Simulation summary

monoclinic HfO2 in P21/c, P on O's site, on the O site with 3 Hf neighbours at a mean 2.08 Å, net spin 0 μB at charge +5 and 1 μB at charge +4, in a metastable form at charge +4; DFT (r2SCAN) (remark: it has rearranged away from the named sites; one charge is never the lowest (negative U)); generalised configuration coordinate offset ΔQ between the +5 and +4 charge states: 4.72 amu^½ Å; max. atomic displacement, +5/+4: 0.41 Å
α-quartz silica in P3<sub>2</sub>21, silicon vacancy (V<sub>Si</sub>), net spin moment: 0 μB for charge 0, 1 μB for charge -1, metastable defect configuration for charge -1; HISS (remark: one charge is never the lowest (negative U)); generalised configuration coordinate offset ΔQ between the 0 and -1 charge states: 8.14 amu^½ Å; max. atomic displacement, 0/-1: 1.32 Å
β-Si3N4 in P63/m, Ge on Si's site next to a vacancy of N, on the N site with 3 Si neighbours at a mean 1.74 Å, net spin 0 μB at charge -1 and 1 μB at charge -2, in a metastable form at charge -1; hybrid DFT (HSE06); generalised configuration coordinate offset ΔQ between the -1 and -2 charge states: 1.98 amu^½ Å; max. atomic displacement, -1/-2: 0.20 Å
wurtzite aluminum nitride in P6<sub>3</sub>mc, antisite nitrogen on the aluminum sublattice (N<sub>Al</sub>), net spin moment: 1 μB for charge +3, 0 μB for charge +2, metastable defect configuration for charge +2; DD-r2SCAN; generalised configuration coordinate offset ΔQ between the +3 and +2 charge states: 1.31 amu^½ Å; max. atomic displacement, +3/+2: 0.14 Å
IGZO in P2/m, gallium vacancy (V<sub>Ga</sub>), cation-ordered structure, total magnetic moment 0 μB for q = -1 and 1 μB for q = -2, metastable configuration at q = -1; HISS (remark: one charge is never the lowest (negative U); the same atoms are lower as another defect; a lower electronic state was found; one charge would lose its carrier to a band); generalised configuration coordinate offset ΔQ between the -1 and -2 charge states: 3.79 amu^½ Å; max. atomic displacement, -1/-2: 0.20 Å
4H-SiC in P63mc, interstitial Mo, net spin 2 μB at charge +2 and 1 μB at charge +1; hybrid DFT (HSE06) (remark: the spin is unsure); generalised configuration coordinate offset ΔQ between the +2 and +1 charge states: 0.64 amu^½ Å; max. atomic displacement, +2/+1: 0.04 Å
diamond cubic silicon, gold–antimony complex (Au<sub>Si</sub>–Sb<sub>Si</sub>), μ<sub>tot</sub>(q = +1) = 1 μB, μ<sub>tot</sub>(q = 0) = 2 μB; HISS (remark: the spin is unsure); generalised configuration coordinate offset ΔQ between the +1 and 0 charge states: 1.91 amu^½ Å; max. atomic displacement, +1/0: 0.12 Å
hexagonal lanthanum oxide in P-3m1, zinc substitutional on lanthanum (Zn<sub>La</sub>), μ<sub>tot</sub>(q = +2) = 3 μB, μ<sub>tot</sub>(q = +1) = 2 μB; DFT (r2SCAN) (remark: the same atoms are lower as another defect; the spin is unsure; one charge would lose its carrier to a band); generalised configuration coordinate offset ΔQ between the +2 and +1 charge states: 8.66 amu^½ Å; max. atomic displacement, +2/+1: 0.95 Å
B4 zinc oxide, rhodium substitutional on zinc (Rh<sub>Zn</sub>), μ<sub>tot</sub>(q = +2) = 1 μB, μ<sub>tot</sub>(q = +1) = 2 μB; hybrid DFT (HSE06); generalised configuration coordinate offset ΔQ between the +2 and +1 charge states: 2.50 amu^½ Å; max. atomic displacement, +2/+1: 0.23 Å
zinc-blende indium phosphide in F-43m, indium vacancy (V<sub>In</sub>), net spin moment: 1 μB for charge 0, 2 μB for charge -1, metastable defect configuration for charge 0; HISS (remark: the same atoms are lower as another defect; may be a broken-symmetry spin state; the spin is unsure); generalised configuration coordinate offset ΔQ between the 0 and -1 charge states: 4.98 amu^½ Å; max. atomic displacement, 0/-1: 0.48 Å
alpha-alumina in R-3c, antimony substitutional on aluminum (Sb<sub>Al</sub>), net spin moment: 1 μB for charge -3, 0 μB for charge -4, metastable defect configuration for charge -3; DD-r2SCAN (remark: one charge is never the lowest (negative U); an unsure charge correction); generalised configuration coordinate offset ΔQ between the -3 and -4 charge states: 3.45 amu^½ Å; max. atomic displacement, -3/-4: 0.28 Å
monoclinic zirconia, fluorine interstitial (F<sub>i</sub>), net spin moment: 2 μB for charge +1, 1 μB for charge 0, metastable defect configuration for charge +1; hybrid DFT (HSE06) (remark: the same atoms are lower as another defect); generalised configuration coordinate offset ΔQ between the +1 and 0 charge states: 2.44 amu^½ Å; max. atomic displacement, +1/0: 0.14 Å